Simulation summary

With r²SCAN, we obtain for ZrNbCAs in P-3m1 a density of states within about 0.2 eV of the Fermi level of 0.192 states/eV per atom. With HSE06, we obtain for the (100) surface plane of La2SnO in P4/nmm (film 9.4 angstroms in thickness) a density of states within about 0.2 eV of the Fermi level of 0.231 states/eV per atom. Calculations on the (100) surface plane of yttrium nickel borocarbide in I4/mmm (film 3.5 angstroms in thickness) with r²SCAN yield a density of states within about 0.2 eV of the Fermi level of 0.524 states/eV per atom. Calculations on the (010) surface plane of Pd5NiGeSi2 in Amm2 (film 22.5 angstroms in thickness) with HSE03 yield a density of states within about 0.2 eV of the Fermi level of 0.179 states/eV per atom. With HSE06, we obtain for the (100) surface plane of Ta3Ni4 in I4/mmm (film 6.3 angstroms in thickness) a density of states within about 0.2 eV of the Fermi level of 0.605 states/eV per atom. Calculations on the (110) surface plane of FeCo2Ni2 in I4mm (film 5.2 angstroms in thickness) with r²SCAN yield a density of states within about 0.2 eV of the Fermi level of 0.890 states/eV per atom, a spin polarisation near the Fermi level of -66.55 % and a largest spin moment on one atom of 3.216 μB. With r²SCAN, we obtain for the (11-20) surface plane of Hf4GeC2P in P-6m2 (film 6.6 angstroms in thickness) a density of states within about 0.2 eV of the Fermi level of 0.505 states/eV per atom. Calculations on a (100) thin film of CuZn2Al (approximately 9 Å thick, indexed in the ordered unit cell, with Au on the outermost Al sites) with MS-PBEl (remark: doubtful) yield a density of states within about 0.2 eV of the Fermi level of 0.263 states/eV per atom.